Calculations on the reaction O-SiMe2(NMe2)* + H2O → O-SiMe(NMe2)(OH)* + CH4 (co-reactant's ligand exchange; following O-H* + SiMe2(NMe2)2 → O-SiMe2(NMe2)* + HNMe2; the grafted Si is bonded to one O of the surface) on hydroxylated α-cristobalite SiO2(101) with 4.9 single silanols per nm² (1.63 nm² cell) with RPBE//r²SCAN+rVV10 (remark: not checked against measurements) yield a binding energy before reaction (negative if bound) of -0.36 eV, a reaction energy from separated reactants to separated products of -1.20 eV, a reaction energy ΔE, separated reactants → separated products, at the most favorable site found of -1.19 eV, a product-complex energy relative to the separated reactants (products adsorbed, not yet desorbed) of -1.13 eV and a desorption energy of the gaseous product of -0.08 eV.
Calculations on the etch step (*Si)3Si(CH3) + HCl(g) → (*Si)2SiCl(CH3) + *SiH (HCl breaking the Si-Si back bond) on (111)-oriented Si with 100% of its top-layer atoms carrying one CH3 apiece (1.15 nm² cell) with r²SCAN+rVV10 (remark: not checked against measurements) yield a binding energy of the reactant to the surface (negative if bound) of -0.15 eV and a reaction energy from separated reactants to product of 0.94 eV.